Computed values

Q: What does DFT-PBEsol give for MgCaO2 (R-3m)?
A: The direction-averaged hole mass mh (harmonic mean) is 0.866 m_e.

Task: estimate the PBE+D3(BJ) result for anti-CdCl2-type caesium oxide.
Answer: direction-averaged hole mass mh (harmonic mean) 2.311 m_e

Task: estimate the DFT-PBEsol result for ordered In0.2Al0.8P (R3m) (-2% uniaxial strain along [0001]).
Answer: direction-averaged hole mass mh (harmonic mean) 0.367 m_e, energy relative to the unstrained structure 3.685 meV per atom and σ_uniaxial (tensile > 0) -2.720 GPa

Q: What does DFT-PBEsol give for α-sodium azide?
A: The direction-averaged hole mass mh (harmonic mean) is 2.292 m_e.

Q: What does PBEsol+D3 give for Na2Bi2S3Te (Cm) (+1.6% uniaxial strain along [100])?
A: The direction-averaged hole mass mh (harmonic mean) is 0.712 m_e.

Task: estimate the DFT-r2SCAN result for InAl2NP2 (I-4m2).
Answer: direction-averaged hole mass mh (harmonic mean) 0.259 m_e

Task: estimate the DFT-PBE result for TiSiC2 (Cm) (-0.8% biaxial strain in the (001) plane).
Answer: direction-averaged hole mass mh (harmonic mean) 0.890 m_e, energy relative to the unstrained structure 1.595 meV per atom and average of the two in-plane principal stresses (tension taken as positive) -2.717 GPa

Task: estimate the GLLB-SC result for ScGa2AlO6 (R3) (+2.4% uniaxial strain along [0001]).
Answer: direction-averaged hole mass mh (harmonic mean) 2.652 m_e

Task: estimate the PBEsol+D3 result for Cd3ZnS3Se (R3m).
Answer: direction-averaged hole mass mh (harmonic mean) 0.302 m_e, GH 18.24 GPa, Young's modulus E in the Hill approximation 50.72 GPa, C11 105.3 GPa and C12 62.61 GPa

Q: What does PBE+D3(BJ) give for Hf3TiS8 (P2/m) (+1.5% biaxial strain in the (001) plane)?
A: The direction-averaged hole mass mh (harmonic mean) is 0.606 m_e, the energy relative to the unstrained structure is 4.596 meV per atom and the average of the two in-plane principal stresses (tension taken as positive) is 2.442 GPa.

Task: estimate the DFT-PBEsol result for a sheet of Sn2GeSe6 (+1.5% biaxial strain in its plane).
Answer: direction-averaged hole mass mh (harmonic mean) 0.341 m_e, energy relative to the unstrained structure 4.636 meV per atom and mean in-plane 2D stress (positive = tensile) 1.222 N/m

Q: What does DFT-r2SCAN give for Ga3PAs2 (Imm2)?
A: The direction-averaged hole mass mh (harmonic mean) is 0.138 m_e.

Task: estimate the DFT-PBE result for quartz (silicon dioxide) (P3_221) (+0.5% biaxial strain in the (0001) plane) (remark: doubtful).
Answer: direction-averaged hole mass mh (harmonic mean) 3.342 m_e

Q: What does RPBE give for ordered Si0.5Ge0.5O2 (P2_1) (-1.5% biaxial strain in the (001) plane) (remark: doubtful)?
A: The direction-averaged hole mass mh (harmonic mean) is 3.797 m_e.

Experiment gives unstrained CdTe (zincblende, F-43m) a hole mass of 0.66 m_e.
Q: What does DFT (LDA) give for wurtzite cadmium telluride (+0.5% uniaxial strain along [1-100])?
A: The direction-averaged hole mass mh (harmonic mean) is 0.154 m_e, the energy relative to the unstrained structure is 0.110 meV per atom and the σ_uniaxial (tensile > 0) is 0.215 GPa.

Q: What does PBE+D3(BJ) give for Hf3ZrS5Se3 (Cm) (+1% biaxial strain in the (100) plane)?
A: The direction-averaged hole mass mh (harmonic mean) is 0.375 m_e, the energy relative to the unstrained structure is 2.197 meV per atom and the average of the two in-plane principal stresses (tension taken as positive) is 1.498 GPa.

Q: What does DFT (LDA) give for CdB2I8 (P-3m1) (remark: doubtful)?
A: The direction-averaged hole mass mh (harmonic mean) is 1.072 m_e.

Q: What does GLLB-SC give for Mg2Cd2SeTe3 (Fmm2)?
A: The direction-averaged hole mass mh (harmonic mean) is 0.377 m_e.

Task: estimate the DFT (LDA) result for Mg2GeSiN4 (Pc).
Answer: direction-averaged hole mass mh (harmonic mean) 1.469 m_e

Task: estimate the RPBE result for MgGeN2 (P21/c) (+2% biaxial strain in the (010) plane, other dimensions held).
Answer: direction-averaged hole mass mh (harmonic mean) 0.915 m_e, energy relative to the unstrained structure 8.715 meV per atom and average of the two in-plane principal stresses (tension taken as positive) 5.246 GPa

Task: estimate the PBE+D3(BJ) result for ordered Ge1.5Si1.5N4 (Imm2) (+0.75% uniaxial strain along [100]).
Answer: direction-averaged hole mass mh (harmonic mean) 0.776 m_e

Q: What does DFT-PBE give for Pb2TiSnO6 (I4mm) (+1% biaxial strain in the (001) plane)?
A: The direction-averaged hole mass mh (harmonic mean) is 0.738 m_e, the energy relative to the unstrained structure is 1.411 meV per atom and the average of the two in-plane principal stresses (tension taken as positive) is 1.473 GPa.

Task: estimate the revTPSS result for hafnium germanate (P-4m2) (remark: doubtful).
Answer: direction-averaged hole mass mh (harmonic mean) 1.576 m_e

Task: estimate the DFT-r2SCAN result for BaSr2MgSn2O8 (P-3m1) (remark: doubtful).
Answer: direction-averaged hole mass mh (harmonic mean) 1.981 m_e